Within r2SCAN meta-GGA, CaP2RhRu (space group I-4m2, tetragonal) is found to have a formation energy per atom of -1.0 eV/atom. Within optPBE-vdW, Al2Se3 (space group R-3m, rhombohedral) is found to have a formation energy per atom of -0.8 eV/atom. In experiments on Al2Se3 (phase not stated), the formation enthalpy is -135 kcal/mol, or -1.17 eV/atom (298 K). Within vdW-DF-cx, Au2B2Ba (space group I4/mmm, tetragonal) is found to have a formation energy per atom of 0.2 eV/atom. Within OFR2, Al3MgRu2 (space group P4/mmm, tetragonal) is found to have a formation energy per atom of -0.5 eV/atom. PdRhIn2 (space group Fm-3m) was studied in GGA-PBEsol, where its formation energy per atom equals -0.5 eV/atom. BaS3Ti (space group R-3c, rhombohedral) was studied in MS1, where its formation energy per atom equals -1.8 eV/atom. Cl3KZn (space group Cmc21, orthorhombic) was studied in HSE06+D3(BJ) (remark: doubtful: it includes the strain energy of another functional's geometry), where its formation energy per atom equals -1.7 eV/atom. Within r2SCAN+rVV10, Ag2GeMnS4 (space group I-4, tetragonal) is found to have a formation energy per atom of -0.6 eV/atom. Within HSE06 hybrid DFT, Ca2CuO4 (space group I4/mmm) is found to have a formation energy per atom of -1.7 eV/atom. Mo3Ru (space group Immm, orthorhombic) was studied in r2SCAN meta-GGA, where its formation energy per atom equals 0.1 eV/atom. Within SCAN, CN4Ta3Ti2 (space group P-6m2, hexagonal) is found to have a formation energy per atom of -1.2 eV/atom. Within rSCAN, P4W (space group C2/m, monoclinic) (remark: doubtful: it includes the strain energy of another functional's geometry) is found to have a formation energy per atom of -0.2 eV/atom. Within PET-OMat-S (machine-learned potential), Sc4Zr2Pd5Pt (space group C2/m) is found to have a formation energy per atom of -0.8 eV/atom. Within HSE06 hybrid DFT, ZnZr (space group P4/nmm, tetragonal) (remark: doubtful: it includes the strain energy of another functional's geometry) is found to have a formation energy per atom of -0.2 eV/atom. Sn2SSeTe2 (space group C2) was studied in r2SCAN meta-GGA (remark: doubtful: it includes the strain energy of another functional's geometry), where its formation energy per atom equals -0.2 eV/atom. Zr2TaSe4Te2 (space group C2/m) was studied in GGA-PBEsol, where its formation energy per atom equals -1.0 eV/atom.